DFT results

compound  space group  system  theory  result  experiment
Sc₅Cu₂Ga₅  C2/m  -  DFT-r2SCAN  V/N 17.8 Å3/atom  -
Hf₂Fe₂Ir₂ZnAl  P-4m2  Mössbauer signal from 193Ir nuclei  DFT-r2SCAN  Ir isomer shift δ (vs. Ir metal) 1.02 mm/s  -
AuGaSb  P-1  -  DFT-HSE06  theoretical band-gap energy (incl. SOC) 0.00 eV  -
Sr2MnSi2O7  P-421m  -  r2SCAN+U  maximum spin moment within an atomic sphere 4.05 μ_B; average spin splitting within 1 eV below the valence band maximum 0.000 eV; average spin splitting within 1 eV above the conduction band minimum 0.00 eV  -
Ba₆Sr₂RhPt  Fm-3m  -  DFT-r2SCAN  interband ε2 at 3 eV 5.7; interband ε2 at 5 eV 1.9  -
CaFe₁₂B₆  R-3m  -  DFT-r2SCAN  electric field gradient (EFG) Vzz at calcium nuclei -2.14 ×10²¹ V/m²; Ca-site field-gradient asymmetry parameter 0.00; magnitude of CQ(Ca) 2.11 MHz; highest Ca NQR frequency 0.452 MHz; electric field gradient (EFG) Vzz at boron nuclei 0.92 ×10²¹ V/m²; B-site field-gradient asymmetry parameter 0.50  -
Mg₂Zn  P-62m  -  DFT-r2SCAN  elastic constant C11 105 GPa; elastic constant C12 25.4 GPa; elastic constant C13 32.0 GPa; elastic constant C33 71.5 GPa; elastic constant C44 30.9 GPa  -
strontium tungstate (SrWO₄)  P2₁/c  -  r2SCAN shifted to the HSE06 gap  static refractive index n(0) 1.86; ε∞ 3.46; refractive index n (λ = 589 nm) 1.89; long-wavelength refractive-index anisotropy 0.061; Δn at 589 nm 0.065; Abbe value 42  SrWO4 (scheelite, I41/a): refractive index = 1.8696 (at 546.1 nm, in the basal plane)
NdRhGe  Pnma  -  DFT-r2SCAN  real part of the dielectric constant at a wavelength of 633 nm 7.8; imaginary part of the relative permittivity at 633 nm 16  -
Ni₃InGa₂  P6/mmm  -  DFT-r2SCAN  real part of the dielectric constant at a wavelength of 633 nm -9.1; imaginary part of the relative permittivity at 633 nm 16  -
Sm₄Si₂O₇S₃  I4₁/amd  -  DFT-r2SCAN  ⟨q_Bader⟩(Sm) 2.14 e; ⟨q_Bader⟩(Si) 3.31 e; ⟨q_Bader⟩(O) -1.61 e; ⟨q_Bader⟩(S) -1.32 e  -
TaVRuGa  F-43m  -  DFT-r2SCAN  net magnetization 0.58 T; P(EF) -38 %  -